Formula	Symmetry	System	Theory	Result
CoCu6Al	P4/mmm	point defect Vac_Al (q = 0), supercell of 32 atoms	DFT (PBEsol)	mean density of states in a window of roughly ±0.4 eV centred on E_F 0.578 states/eV per atom; total magnetic moment per cell 0.000 μ_B; maximum atom-resolved spin moment 1.278 μ_B
TlSn2Br5	Fmmm	point defect Ge_Sn, 1 in every 8 substituted	PET-OMat-S (machine-learned potential)	energy of substitution 0.6 eV
La2Ir2Cu	Immm	(100) surface, 6.4 Å film	BEEF-vdW	work function φ 3.2 eV
Ba2SrGaO	P4/mmm	-	hybrid DFT (HSE06)	mean atomic volume 31 A^3/atom